Computed values

With r²SCAN+rVV10, we obtain for La<sub>5</sub>IrSe<sub>4</sub> (No. 139) a real part of the dielectric constant at a wavelength of 633 nm of 3.1 and an imaginary part of the relative permittivity at 633 nm of 4.4.
With r²SCAN, we obtain for NbCuSi (No. 139) an average Bader volume per Nb atom of 14.7 Å³, an average Bader volume per Cu atom of 11.8 Å³ and an average Bader volume per Si atom of 15.4 Å³.
Calculations on SnGe<sub>4</sub>Se<sub>5</sub> (No. 12) with HSE06 yield a calculated band gap in the presence of spin-orbit coupling of 0.00 eV.
With r²SCAN, we obtain for Na2PtH2F8 (C2/m) an E<sub>coh</sub> (SOC) of 3.59 eV per atom.
With r²SCAN+rVV10, we obtain for Sr3InP3 (Cmce) an elastic tensor component C<sub>11</sub> of 79.1 GPa, an elastic tensor component C<sub>12</sub> of 40.2 GPa, an elastic tensor component C<sub>13</sub> of 26.9 GPa, an elastic tensor component C<sub>22</sub> of 58.4 GPa, an elastic tensor component C<sub>23</sub> of 44.2 GPa and an elastic tensor component C<sub>33</sub> of 91.3 GPa.
Calculations on Y<sub>6</sub>AgGa<sub>2</sub> (No. 71) with r²SCAN yield a width of the energy range where the principal components of Re ε differ in sign of 0.00 eV and a mean interband ε″ (800–2500 nm) of 37.
With r²SCAN shifted to the HSE06 gap, we obtain for beta-La2WO6 (P212121) a long-wavelength refractive index of 2.14, a clamped-ion dielectric permittivity ε(∞) of 4.59, an index of refraction n for 589 nm light of 2.20, a Δn(λ → ∞) of 0.033, a birefringence at 589 nm of 0.036 and an Abbe's number of 29.
Calculations on Ag<sub>2</sub>FeCrO<sub>4</sub> (No. 164) with r²SCAN+U yield a number of electrons in occupied 4d states per Ag atom of 9.7, a DOS-weighted average of E − E<sub>VBM</sub> over occupied Ag 4d states of -3.55 eV, a number of electrons in occupied 3d states per Fe atom of 5.6, a DOS-weighted average of E − E<sub>VBM</sub> over occupied Fe 3d states of -6.48 eV, a number of electrons in occupied 3d states per Cr atom of 4.1 and a DOS-weighted average of E − E<sub>VBM</sub> over occupied Cr 3d states of -2.41 eV.